Crystal; Symmetry; Theory; Remark; Energy of mixing from Ta2O5 and Nb2O5 in the C2/m structure [meV/atom]
TaNbO5; Cm; WC; doubtful: it includes the strain energy of another functional's geometry; 2.216